Calculated properties

When a Zn atom (bonded to 4 O; 3.74 Å from the defect) at an O vacancy holding two H (charge 0; as two H on metals; the missing O was bonded to 3 In and 1 Zn; nearest metals In at 1.7 Å, Zn at 2.3 Å, In at 2.4 Å, In at 2.7 Å and In at 3.6 Å) in amorphous indium zinc oxide with an atomic In:Zn ratio of 1:3 is calculated with HSE06 on r2SCAN geometries (remark: such values missed their lab check; a learned potential made the glass; the sign means little, as η is near 1), the ⁶⁷Zn NQCC (C_Q) is -23.9 MHz.
When a Zn atom (bonded to 4 O; 3.57 Å from the defect) at an O vacancy (charge 0; the missing O was bonded to 1 Ga and 3 Zn; nearest metals Zn at 1.2 Å, Ga at 1.9 Å, Zn at 2.3 Å, Zn at 2.6 Å and Zn at 3.6 Å) in amorphous In-Ga-Zn-O (In:Ga:Zn = 2:1:2) is calculated with LAK on r2SCAN geometries (remark: such values missed their lab check; a learned potential made the glass; the sign means little, as η is near 1), the ⁶⁷Zn NQCC (C_Q) is -22.8 MHz.
We ran r²SCAN on a Zn atom (neighbours O at 1.93, 2.03 and 2.32 Å; H at 1.62 Å; nearest metal Zn at 2.79 Å; 1.62 Å from the defect) at interstitial H (charge -1; as H on metal; nearest metals Zn at 1.6 Å, Zn at 1.8 Å, Ga at 2.5 Å, Zn at 3.1 Å and Zn at 3.3 Å) in amorphous In-Ga-Zn-O (In:Ga:Zn = 1:3:6) (remark: such values missed their lab check; a learned potential made the glass; usually not the lowest form at this charge) and found that its ⁶⁷Zn NQCC (C_Q) is 31.3 MHz and its quadrupolar asymmetry parameter η$_Q$ is 0.67.
We ran HSE06 on r2SCAN geometries on a Zn atom (bonded to 3 O; to 4 O without the defect; 2.00 Å from the defect) at an O vacancy (charge 0; the missing O was bonded to 2 Ga and 1 Zn; nearest metals Ga at 1.5 Å, Ga at 1.7 Å, Zn at 2.0 Å, Zn at 3.5 Å and Ga at 3.6 Å) in amorphous In-Ga-Zn oxide (In:Ga:Zn = 1:1:2) (remark: such values missed their lab check; a learned potential made the glass) and found that its ⁶⁷Zn NQCC (C_Q) is 26.6 MHz.
We ran LAK on r2SCAN geometries on a Zn atom (with a share of the trapped electrons; neighbours O at 2.06, 2.16, 2.17 and 2.26 Å; nearest metal Ga at 2.60 Å; 1.94 Å from the defect) at an O vacancy holding one H (charge -1; as H on metal; the missing O was bonded to 2 Ga and 1 Zn; nearest metals Ga at 1.4 Å, Zn at 1.9 Å, Ga at 2.3 Å, Ga at 3.0 Å and Zn at 3.4 Å) in amorphous InGaZnO4 (remark: such values missed their lab check; a learned potential made the glass; it may ionize in a larger cell; metals trap two of the electrons, and in HSE06 such forms are almost never as stable as charge +1) and found that its ⁶⁷Zn NQCC (C_Q) is -15.2 MHz and its quadrupolar asymmetry parameter η$_Q$ is 0.73.
When a Zn atom (bonded to 4 O at 1.93 to 2.03 Å) in amorphous In-Ga-Zn-O (In:Ga:Zn = 2:1:3) (quenched structure 5, no defects) is calculated with r2SCAN with semicore states (remark: such values missed their lab check; a learned potential made the glass), the ⁶⁷Zn NQCC (C_Q) is 16.0 MHz.
We ran LAK on r2SCAN geometries on a Zn atom (bonded to 4 O; 2.86 Å from the defect) at interstitial H (charge +1; as a hydroxyl; nearest metals Zn at 2.2 Å, Zn at 2.3 Å, Zn at 2.5 Å, Zn at 2.8 Å and Zn at 2.9 Å) in amorphous indium zinc oxide with an atomic In:Zn ratio of 1:5 (remark: such values missed their lab check; a learned potential made the glass) and found that its ⁶⁷Zn NQCC (C_Q) is 17.8 MHz.
We ran HSE06 on r2SCAN geometries on a Zn atom (bonded to 4 O; 2.73 Å from the defect) at an O vacancy (charge +2; the missing O was bonded to 1 In, 2 Ga and 1 Zn; nearest metals In at 2.4 Å, Ga at 2.5 Å, Zn at 2.7 Å, Ga at 2.8 Å and Zn at 3.2 Å) in amorphous In-Ga-Zn-O (In:Ga:Zn = 1:4:1) (remark: such values missed their lab check; a learned potential made the glass; includes a lasting rearrangement of the glass) and found that its ⁶⁷Zn NQCC (C_Q) is 39.7 MHz.